Calculated properties

At the Boltzmann equation in PET-MAD, on a structure that the potential relaxed and DFT didn't level, KZn2GaSiAs2S2 (P3m1) (temperature: 300) shows a MLIP-BTE fraction of phonon thermal conductivity arising from intermode tunneling at room temperature of 1.49 %, a four-phonon scattering rate normalized to the total rate for heat-carrying phonons at room temperature (BTE with MLP force constants) of 7.2 %, a thermal-conductivity-weighted median phonon mean free path at room temperature from the BTE with a machine-learning interatomic potential of 36.1 nm, a MLIP lattice thermal conductivity in the a direction at room temperature from the phonon BTE of 8.97 W/m·K, a κ_L along b at room temperature (BTE, MLIP) of 8.97 W/m·K and a c-axis lattice thermal conductivity at room temperature from the Boltzmann transport equation with a machine-learned potential of 3.27 W/m·K.